Computed values

r2SCAN+rVV10 on rescaled rev-vdW-DF2 geometries gives substitutional Nb at a lattice site 2.3 Å below the stepped Mo(321) surface (remark: the same calculation in rev-vdW-DF2 missed its lab check on pure metals) a substitution energy (Nb taken from solid Nb, Mo returned to solid Mo) of -0.42 eV and a segregation energy (from the like site 4.0 Å deep, negative if this site is favored) of -0.01 eV.
RPBE on rescaled rev-vdW-DF2 geometries gives palladium incorporated substitutionally at one lattice site 2.0 Å into ferromagnetic nickel from its (111) surface (remark: the same calculation in rev-vdW-DF2 missed its lab check on pure metals) a substitution energy (Pd taken from solid Pd, Ni returned to ferromagnetic solid Ni) of 0.28 eV and a segregation energy (from the like site 4.0 Å deep, negative if this site is favored) of 0.06 eV.
RPBE on rescaled rev-vdW-DF2 geometries predicts that a substitutional Zr atom in the top layer of Pd(100) (remark: the same calculation in rev-vdW-DF2 missed its lab check on pure metals) has a substitution energy (Zr taken from solid Zr, Pd returned to solid Pd) of -3.05 eV and a segregation energy (from the like site 3.9 Å deep, negative if this site is favored) of 0.79 eV.
BEEF-vdW on rescaled rev-vdW-DF2 geometries gives one antimony atom incorporated on the titanium sublattice of Ti5Si3 at 1.1 Å below the Si/Ti-terminated (0001) face (Sb moves off-site on relaxation) (remark: the same calculation in rev-vdW-DF2 missed its lab check on pure metals; not fully relaxed; metastable, as a structure with a displaced host atom lies over 1 eV lower) a substitution energy (Sb taken from gaseous SbH3 minus 3/2 H2, Ti returned to solid Ti) of 0.33 eV and a segregation energy (from the like site 3.8 Å deep, negative if this site is favored) of -1.57 eV.
rev-vdW-DF2 predicts that one sulfur atom incorporated on the silicon sublattice of CoSi2 at 1.9 Å below the Co/Si-terminated (110) face (remark: this method missed its lab check on pure metals) has a substitution energy (S taken from gaseous H2S minus H2, Si returned to solid Si) of 0.82 eV and a segregation energy (from the like site 3.8 Å deep, negative if this site is favored) of 0.08 eV.
r2SCAN+rVV10 on rescaled rev-vdW-DF2 geometries gives a single Sn_N substitutional defect in the first atomic layer of TiN(100) (Sn moves off-site on relaxation) (remark: the same calculation in rev-vdW-DF2 missed its lab check on pure metals) a substitution energy (Sn taken from solid α-Sn, N returned to gaseous NH3 minus 3/2 H2) of 1.79 eV and a segregation energy (from the like site 4.3 Å deep, negative if this site is favored) of -9.63 eV.
RPBE on rescaled rev-vdW-DF2 geometries predicts that Ir_Zr in ZrSi2(021) (Si-terminated, site depth 4.6 Å) (setting with b > a > c) (remark: the same calculation in rev-vdW-DF2 missed its lab check on pure metals) has a substitution energy (Ir taken from solid Ir, Zr returned to solid Zr) of 2.62 eV.
RPBE on r2SCAN geometries gives germanium in place of an ruthenium atom in amorphous Ru50Zr50 (mean value over the sites sampled) (remark: not checked against measurements; a learned potential made the glass) a substitution energy (against bulk Ge and bulk Ru) of -0.69 eV.
BEEF-vdW on rescaled rev-vdW-DF2 geometries gives Zr-substituted Al3Ti(110) (Al-terminated, one Al → Zr, site depth 4.0 Å) (remark: the same calculation in rev-vdW-DF2 missed its lab check on pure metals) a substitution energy (Zr taken from solid Zr, Al returned to solid Al) of 0.48 eV.
RPBE on rescaled rev-vdW-DF2 geometries gives In in place of one Si atom 3.3 Å below the Ni/Si-terminated NiSi(010) surface (axes b < a < c) (remark: the same calculation in rev-vdW-DF2 missed its lab check on pure metals) a substitution energy (In taken from gaseous InH3 minus 3/2 H2, Si returned to solid Si) of -0.39 eV and a segregation energy (from the like site 5.0 Å deep, negative if this site is favored) of -0.15 eV.
RPBE on rescaled rev-vdW-DF2 geometries gives a substitutional In impurity at a lattice site 4.4 Å beneath the (10-11) surface of Ru (remark: the same calculation in rev-vdW-DF2 missed its lab check on pure metals) a substitution energy (In taken from gaseous InH3 minus 3/2 H2, Ru returned to solid Ru) of -0.60 eV.
r2SCAN+rVV10 on rescaled rev-vdW-DF2 geometries predicts that tin replacing one titanium atom 1.3 Å below the silicon-terminated (021) face of C49-TiSi2 (cell axes a < c < b, Sn moves off the lattice site on relaxation) (remark: the same calculation in rev-vdW-DF2 missed its lab check on pure metals; the real surface would probably be partly covered by its own adatoms) has a substitution energy (Sn taken from solid α-Sn, Ti returned to solid Ti) of 2.52 eV.